compound; system; method; remark; result
Ruddlesden-Popper form of Sr2TiO4; (001)-oriented film under -0.5% biaxial strain, space group I4/mmm, axes of the ideal Ruddlesden-Popper cell with a ≤ b, single domain, 0 K, constant strain; LDA; the same calculation in r2SCAN+rVV10 missed its lab check; "average total (electronic + ionic) dielectric constant 44.5; static dielectric constant perpendicular to the film 19.1; εa(0) 57.1; static relative permittivity along the b axis 57.1; static εr along c 19.1"
monoclinic Hf0.5Zr0.5O2, space group P21/c, doped with barium (6.25% of cation sites) and containing 3.12% compensating oxygen vacancies; coherent with the (001) plane of the polar phase at +2% biaxial strain, in its own most stable orientation, one SQS supercell (Hf15Zr15Ba2O62); PBEsol; not checked against measurements; "direction-averaged clamped-strain static permittivity 19.7; low-frequency clamped dielectric constant normal to the film, long and twofold axes in-plane 21.8; mean electronic dielectric constant 5.06; lowest principal static dielectric constant at constant strain 16.9; intermediate principal static dielectric constant at constant strain 20.3; largest principal static dielectric constant at fixed strain 21.9"
monoclinic (P21/c) ZrO2 with N on 3.12% of the anion sites and compensating vacancies on 1.56% of the O sites; clamped to the polar phase's (111) plane at 0% biaxial strain, in its own lowest orientation, Zr32O61N2 cell; r2SCAN; "not checked against measurements; the monoclinic phase is strongly distorted"; "direction-averaged clamped-strain static permittivity 26.9; clamped out-of-plane static permittivity, long axis ≈55° and twofold axis ≈55° from the film normal, normal within its acute angle 24.9; mean electronic dielectric constant 4.94; lowest principal static dielectric constant at constant strain 18.1; intermediate principal static dielectric constant at constant strain 26.5; largest principal static dielectric constant at fixed strain 36.0"
In-doped rutile TiO2 with 2 In replacing Ti and 1 O vacancy per 12 formula units; lowest arrangement found, stress-free, space group Pm, the ideal rutile cell's axes a ≤ b, single domain at 0 K and fixed strain; LDA; "the same calculation in r2SCAN+rVV10 missed its lab check; the rutile cell can't hold a distortion that may lower it; the cell is polar, so this may be a frozen ferroelectric's response; undoped rutile TiO2 comes out much too soft"; "average total (electronic + ionic) dielectric constant 66.7; εa(0) 47.3; static relative permittivity along the b axis 47.3; static εr along c 105"